First-principles data

At the TASK level, a Ga dangling bond (backed by three N) with added OH near the interface of SiO2 on the polar faces of GaN (SiO$_2$/GaN interface 1, gallium-polar (0001) orientation of the GaN, 0.7 Å into the GaN) (remark: one site in one model; shallow levels aren't counted; a lower structure may be missing; the passivant also bonds to other atoms; the defect moves or rebonds away from this site) shows an energetically favoured charge state with E$_F$ at the top of the GaN valence band of 2 e and a stable defect charge state at E$_F$ = E$_C$ of GaN of 0.00 e.